bare Al(111), ordered monolayer of the thiol C6H6S (R-SH → RS* + ½ H2, R = phenyl), 4.84 molecules per nm², 2 per cell | r²SCAN+rVV10 on rev-vdW-DF2 geometries (remark: not checked against measurements) | surface work function prior to functionalisation 4.16 eV
bare Cu(110), ordered monolayer of the phosphonic acid C8H19O3P (R-PO(OH)2 → RPO3H* + ½ H2, R = octyl), 3.72 molecules per nm², 1 per cell | r²SCAN+rVV10 on rev-vdW-DF2 geometries (remark: not checked against measurements) | surface work function prior to functionalisation 4.55 eV